Calculated properties

When thermal ALD of Ir on Ir(211) from Ir(C2H4)2Cp, then NH3 (doses: 10 Pa for 2 s then 100 Pa for 10 s, with 5 s purges) is calculated with a mean-field microkinetic model on optB88-vdW//rev-vdW-DF2 (worse than guessing on published processes) (remark: this model missed its lab check; every site acts as a step edge in the model; the precursor already loosens a ligand as it lands; the model has no sink for the precursor's carbon, so any that stays limits growth; no growth of Ir, with solid C favoured; that may be false, as this functional puts deposition too far uphill; not yet steady), the net Ir GPC at 200 °C is 0.11 atoms/nm².